Computed values

| Compound | Symmetry | Method | Result |
|---|---|---|---|
| ordered TiGe₀.₅Si₁.₅ | C222₁ | PBEsol | net spin moment 0.0 μB per atom |
| LiDy₂Pd₅ | I4/mmm | r2SCAN | mass per unit volume 10.57 g/cm³; decomposition energy ΔE_d (compound minus competing phases) -25 meV/atom; electronic DOS g(E_F) 0.17 per eV per atom |